According to r²SCAN, CaCu12 in I4/mmm has a K0 of 124 GPa. According to r²SCAN, Y6Bi17PdO36 in P1 has a K0 of 54 GPa.